Simulation summary

## trifluoroacetylacetone (enol) adsorbed on bare Si(100), with buckled dimers (p(2×2)), coverage 0.85 per nm², intact
rev-vdW-DF2//r2SCAN+rVV10 results
remark: the same calculation in r2SCAN+rVV10 missed its lab check
Ead (negative values indicate attraction to the surface): -2.62 eV

## SiCl3F/NiSi2(111) (Si-terminated)
optB88-vdW//rev-vdW-DF2 results
remark: the same calculation in rev-vdW-DF2 missed its lab check
adsorption energy, with more negative values meaning stronger binding: -0.50 eV
E_f (vs. HF(g), SiH4(g), HCl(g), H2(g)): -4.26 eV

## NH3 adsorbed on bare β-Si3N4(0001), coverage 0.67 per nm², intact
RPA+rSE@PBEsol//r2SCAN+rVV10 results
remark: not checked against measurements; the surface is metastable, as it has a lower form
Ead (negative values indicate attraction to the surface): -2.75 eV

## SiH2(NEt2)2 adsorbed on hydroxylated monoclinic HfO2(-111), with 2.3 terminal OH, 2.3 bridging OH and 2.3 H2O per nm², coverage 0.57 per nm², intact
ωB97M-V//r2SCAN+rVV10 results
remark: not checked against measurements
Ead (negative values indicate attraction to the surface): -1.13 eV

## O3 on substrate-free graphene, coverage 0.77 per nm², intact
r2SCAN+rVV10 results
Ead (negative values indicate attraction to the surface): -0.38 eV

## NbF5 adsorbed on the hydroxylated α-Al2O3 (0001) surface (15.3 bridging OH nm⁻²), coverage 0.73 per nm², intact
RPBE-D3//r2SCAN+rVV10 results
remark: not checked against measurements; counts from the monomer, though the vapour can be largely dimers; a bond of the surface opens
Ead (negative values indicate attraction to the surface): -1.46 eV

## N2O/Si0.5Ge0.5(100) with OH bonded to the dimer Si and H bonded to the dimer Ge, alternating from side to side along the row, coverage 0.82 per nm², intact
rev-vdW-DF2//r2SCAN+rVV10 results
remark: not checked against measurements; one random arrangement of the alloy; at best metastable, as a reacted form is lower in r2SCAN+rVV10
Ead (negative values indicate attraction to the surface): -0.24 eV

## CH4/cubic TaN(100) adsorption system (bare surface, distorted), coverage 0.65 per nm², intact
vdW-DF2 results
remark: the same calculation in r2SCAN+rVV10 missed its lab check; the thin slab distorts; the surface is metastable, as it has a lower form
Ead (negative values indicate attraction to the surface): -0.14 eV

## AlCl3 adsorbed on silanol-terminated α-quartz SiO2(0001), 9.7 geminal Si–OH nm⁻², coverage 0.70 per nm², intact
ωB97M-V//r2SCAN+rVV10 results
remark: the same calculation in r2SCAN+rVV10 missed its lab check; counts from the monomer, though the vapour can be largely dimers
Ead (negative values indicate attraction to the surface): -1.64 eV

## Ru(10-11) with adsorbed CH3CH2CHCH2
RPBE//rev-vdW-DF2 results
remark: the same calculation in rev-vdW-DF2 missed its lab check
adsorption energy, with more negative values meaning stronger binding: -0.47 eV
formation energy relative to CH4(g) and H2(g): 3.36 eV

## Ir(111) with adsorbed CF2O
rev-vdW-DF2 results
remark: this method missed its lab check
adsorption energy, with more negative values meaning stronger binding: -0.48 eV
E_f (vs. H2O(g), CH4(g), HF(g), H2(g)): 2.28 eV

## CoCp2 adsorbed on Co/Si-terminated CoSi(100)
r2SCAN+rVV10//rev-vdW-DF2 results
remark: the same calculation in rev-vdW-DF2 missed its lab check; the energy of spin polarization is rev-vdW-DF2's; the slab's lower magnetic state isn't used
adsorption energy, with more negative values meaning stronger binding: -1.35 eV
formation energy E_f with respect to solid cobalt and gaseous CH4 and H2: 12.46 eV

## Si-terminated hexagonal MoSi2(10-11) with adsorbed SiCl2I2
r2SCAN+rVV10//rev-vdW-DF2 results
remark: the same calculation in rev-vdW-DF2 missed its lab check
adsorption energy, with more negative values meaning stronger binding: -0.65 eV
E_f (vs. HCl(g), SiH4(g), HI(g), H2(g)): -3.64 eV

## AlEt3 adsorbed on a free monolayer of MoS2, coverage 0.72 per nm², intact
ωB97M-V//r2SCAN+rVV10 results
remark: not checked against measurements; counts from the monomer, though the vapour can be largely dimers
Ead (negative values indicate attraction to the surface): -0.90 eV

## CH2F2 on unpassivated NiAl(110), coverage 1.08 per nm², intact
vdW-DF2 results
remark: the same calculation in r2SCAN+rVV10 missed its lab check
Ead (negative values indicate attraction to the surface): -0.21 eV

## H2S adsorbed on hydroxylated monoclinic ZrO2(001), with 7.5 bridging OH per nm², coverage 0.93 per nm², intact
HSE06-D3//r2SCAN+rVV10 results
remark: not checked against measurements
Ead (negative values indicate attraction to the surface): -0.61 eV